Formula	Case	Functional	Remark	Result
one W atom on free-standing monolayer h-BN with a single B vacancy, at 6% biaxial tension	at the saddle point for penetration through the sheet	r2SCAN+rVV10	-	absolute out-of-plane displacement from the sheet mid-plane 0.00 Å; q_Bader(W) 1.53 e; Hirshfeld spin moment of W 0.70 μB; total spin moment M_tot 1 μB; shortest W-N distance 1.90 Å; E_def(sheet) 0.55 eV
a-HfO2 surface, OH coverage 6.7 nm⁻²	reaction O-H* + AlEt3 → O-AlEt2* + C2H6 (first ligand exchange), 1.19 nm² simulation cell	transition-state theory on r2SCAN+rVV10	this method missed its lab check on barriers; one patch of a glass that a learned potential made	log10 k (s⁻¹) for barrier crossing from the adsorbed state, 100 °C 7.2; log10 k (s⁻¹) for barrier crossing from the adsorbed state, 200 °C 8.2; log10 k (s⁻¹) for barrier crossing from the adsorbed state, 300 °C 8.9; log10 k (s⁻¹) for barrier crossing from the adsorbed state, 400 °C 9.3
GaEt3 adsorbed on bare amorphous InGaZnO4	molecular adsorbate, areal density 0.86 nm⁻²	r2SCAN+rVV10	not checked against measurements; partly dissociated, with a bond stretched by over 18%; one small patch, and a learned potential made the glass; at best metastable, as a reacted form is lower in r2SCAN+rVV10	ΔE_ads (negative means binding) -2.10 eV
atomic N adsorbed on Si(110), with one H on each top Si atom	coverage 0.80 per nm², reacted: NH (with H from the surface, on Si)	rev-vdW-DF2//r2SCAN+rVV10	not checked against measurements; other products may be lower	reaction energy for chemisorption from the gas, with reaction at the surface (negative = exothermic) -4.65 eV